Computed values

rev-vdW-DF2 gives the band of the bend of SiH bonded to two Cl and Si (the higher in wavenumber of 2 such; one mode per cell) at the reacting site after the step SiH2Cl2(g) → SiHCl2* + H* (at the two atoms of one dimer (bare Si and bare Si)) on clean Si0.25Ge0.75(001)-2×1 (cell area 2.5 nm²) (remark: the product may have lower forms) a harmonic wavenumber of 744 cm-1. r2SCAN+rVV10 gives a gain peak (mostly the O-H stretch of weakly hydrogen-bonded OH bonded to Si) in the infrared difference spectrum (after less before, reacting groups only, field normal to the surface, 20 cm-1 line width) of the step O-H* + SiPh(OMe)3 → O-SiPh(OMe)2* + MeOH on Q³ α-cristobalite SiO2(101) surface (4.9 SiOH nm⁻²) (cell area 1.6 nm²) (remark: such values missed their lab check in r2SCAN+rVV10; the product may have lower forms) a harmonic wavenumber of 3739 cm-1. HSE06 at r2SCAN's lattice gives a magnesium–magnesium defect pair (Mg_Si–Mg_Si) in 4H-SiC (4H polytype, charge -1, C1 but nearly Cs symmetry, local vibrational mode: the 2nd highest of 3, mostly of atoms other than the defect's Mg, in a phonon gap) (remark: its lab check passed, but had no case like this; the ground state's spin is unsure) a harmonic wavenumber of 702 cm-1. PBEsol at r2SCAN's lattice gives Al on Zn's site in zinc-blende ZnSe in F-43m (charge +1, Td symmetry, local vibrational mode: the only one, 3-fold degenerate) a harmonic wavenumber (64-site cell, one k-point) of 338 cm-1. RPBE at r2SCAN's lattice gives a lithium–hydrogen defect pair (Li_Zn–H_i) in InGaZnO4 in #10 (Ga and Zn ordered in rows, charge 0, C1 symmetry, local vibrational mode: the 3rd highest of 3, a bend or wag of H across its bond to O) a harmonic wavenumber of 1061 cm-1. r2SCAN+rVV10 gives a gain peak (mostly the rock of CH3 bonded to N) in the infrared difference spectrum (after less before, reacting groups only, field normal to the surface, 20 cm-1 line width) of the step O-H* + SiMe2(NMe2)2 → O-SiMe2(NMe2)* + HNMe2 on (-111) facet of monoclinic HfO2 hydroxylated to 2.3 terminal and 2.3 bridging OH sites per nm² (cell area 1.3 nm²) (remark: such values missed their lab check in r2SCAN+rVV10; the product may have lower forms) a harmonic wavenumber of 1115 cm-1. r2SCAN predicts that Sn on Si's site next to interstitial N in diamond cubic Si in Fd-3m (charge +1, Cs symmetry, local vibrational mode: the highest of 3) (remark: the structure may be metastable in r2SCAN) has a harmonic wavenumber of 939 cm-1, a harmonic wavenumber (64-site cell, one k-point) of 943 cm-1, a harmonic wavenumber (¹⁵N in place of ¹⁴N at the defect's N) of 914 cm-1 and a harmonic wavenumber (³⁰Si in place of ²⁸Si at a Si 1.71 Å from the defect's N) of 936 cm-1. PBEsol gives the band of the torsion of CH3 bonded to Si (2 modes per cell) at the reacting site after the step SiMe3(NMe2) → SiMe3* + NMe2* on bare α-Al2O3(0001) slab (cell area 1.4 nm²) (remark: such values missed their lab check in r2SCAN+rVV10; the product may have lower forms) a harmonic wavenumber (intensity-weighted mean) of 289 cm-1. RPBE at r2SCAN's lattice gives Hf on Si's site next to Si on N's site in β-Si3N4 in P63/m (charge +3, Cs symmetry, local vibrational mode: the 3rd highest of 3 found about its light atoms, mostly of atoms other than the defect's Si, in a phonon gap) (remark: its lab check passed, but had no case like this; further local modes may be missing; may lie within the host's longitudinal optical band) a harmonic wavenumber of 762 cm-1. r2SCAN+rVV10 predicts that the band of the bend of OH bonded to two Zr (the 4th highest in wavenumber of 4 such; one mode per cell) at the reacting site after the step O-H* + MoO2Cl2 → O-MoO2Cl* + HCl on hydroxylated monoclinic ZrO2(-111), with 4.5 bridging OH per nm² (1.3 nm² cell) (remark: such values missed their lab check in r2SCAN+rVV10; the product may have lower forms) has a harmonic wavenumber of 585 cm-1 and a harmonic wavenumber with D in place of H of 442 cm-1. PBEsol predicts that a silicon–hydrogen defect pair (Si_Ge–H_i) in Ge (at the measured lattice, charge -1, C3v symmetry, local vibrational mode: the highest of 3, mainly a stretch of Si-H) (remark: the cell may be too small; rough, as the stretch pulls hard on its neighbours) has a harmonic wavenumber (64-site cell, one k-point) of 1557 cm-1. r2SCAN gives interstitial H next to interstitial O in HfZrO4 in Pc (polar orthorhombic phase, Hf and Zr in alternate (001) planes, charge +1, at a 3-fold site of O, C1 symmetry, local vibrational mode: the 3rd highest of 4, a bend or wag of H across its bond to O) a harmonic wavenumber of 948 cm-1 and a harmonic wavenumber (¹⁸O in place of ¹⁶O at an O 0.97 Å from the defect's H) of 945 cm-1. PBEsol at r2SCAN's lattice gives interstitial H next to interstitial O in β-Ga2O3 in C2/m (charge -1, C1 but nearly Cs symmetry, local vibrational mode: the highest of 5, mainly a stretch of O-H) (remark: rough, as the stretch pulls hard on its neighbours) a harmonic wavenumber of 2757 cm-1. r2SCAN+rVV10 gives the band of the O-H stretch of OH bonded to Si (the higher in wavenumber of 2 such; one mode per cell) on a-Si2N2O with NH2, OH and NH surface densities of 1.7, 3.4 and 3.4 nm⁻² (cell area 1.2 nm²) (remark: such values missed their lab check in r2SCAN+rVV10; one small patch, and a learned potential made the glass) a harmonic wavenumber of 3806 cm-1, an anharmonic wavenumber (Morse estimate) of 3620 cm-1 and a harmonic wavenumber with D in place of H of 2771 cm-1. ωB97X-D3(BJ) gives gaseous RuOBr (name: bromooxoruthenium) (remark: a ground state's spin is unsure) a harmonic wavenumber (mode 1 of 3 in ascending order) of 133 cm-1, a harmonic wavenumber (mode 2 of 3 in ascending order) of 296 cm-1 and a harmonic wavenumber (mode 3 of 3 in ascending order) of 1022 cm-1. PBEsol gives the band of the antisymmetric C-H stretch of CH3 bonded to Si (6 modes per cell) at the reacting site after the step O-H* + SiMe3(NMe2) → O-SiMe3* + HNMe2 on hydroxylated MgO(111), with 13.1 bridging OH per nm² (0.9 nm² cell) (remark: such values missed their lab check in r2SCAN+rVV10; the product may have lower forms) a harmonic wavenumber (intensity-weighted mean) of 3017 cm-1. rev-vdW-DF2 gives the band of the symmetric Si-C stretch of CH3 bonded to Si (one mode per cell) at the reacting site after the step C-H* + SiMe3(NMe2) → C-SiMe3* + HNMe2 on diamond(111), with one H on each top C atom (0.9 nm² cell) (remark: the product may have lower forms) a harmonic wavenumber of 620 cm-1. r2SCAN+rVV10 predicts that the band of the symmetric N-H stretch of weakly hydrogen-bonded NH2 bonded to Al (6 modes per cell) on saturated AlN(10-10) with one Al–NH2 bond per topmost Al and one N–H bond per topmost N (cell area 0.9 nm²) has a harmonic wavenumber (intensity-weighted mean) of 3439 cm-1 and a harmonic wavenumber with D in place of H of 2493 cm-1.